Simulation summary

- trigonal ordered Ga$_{1.5}$Al$_{1.5}$N$_2$As in P3m1, neutral arsenic vacancy (next to 3 Al and 1 Ga), 36-atom supercell, referenced to the pure elements: r²SCAN+SOC defect formation enthalpy ΔH$_f$ -0.6 eV
- trigonal La$_2$Pd$_6$In in P$\bar{3}$m1, (10$\bar{1}$1) face, 15.5 Å slab: r2SCAN D(E) averaged from about 0.2 eV below to about 0.2 eV above E$_F$ 0.303 states/eV per atom
- Cs2GeI4 in I4/mmm, (100) surface, 8.7 Å film: HSEsol calculated E$_{gap}$ 1.5 eV
- HfMoO4 in Cmmm, (100) surface, 10.0 Å film: HSE06 calculated E$_{gap}$ 0.0 eV
- rhombohedral copper peroxide in R$\bar{3}$m, 2D sheet, 4 layers thick: rev-vdW-DF2 calculated E$_{gap}$ 0.0 eV
- orthorhombic ordered AgTe$_{0.5}$S$_{0.5}$ in Cmc2$_1$: r2SCAN (remark: doubtful: it includes the strain energy of another functional's geometry) formation enthalpy 0.0 eV atom⁻¹
- monoclinic Na$_2$TiNi$_2$S$_4$ in C2/m, (010) face, 7.0 Å slab: optB88-vdW D(E) averaged from about 0.2 eV below to about 0.2 eV above E$_F$ 0.870 states/eV per atom
- Mg3Au2In in Pmc21: r2SCAN D(E) averaged from about 0.4 eV below to about 0.4 eV above E$_F$ 0.276 states/eV per atom